Calculated properties

Heusler Co2MnGa in Fm-3m by PBEsol → DOS within ~0.4 eV of E$_F$ 0.705 states/eV per atom, degree of spin polarisation around E$_F$ 59.16 %, largest single-site spin moment (m$_{max}$) 2.660 μB; vs experiment: ordered moment = 3 μB (L21, for Mn)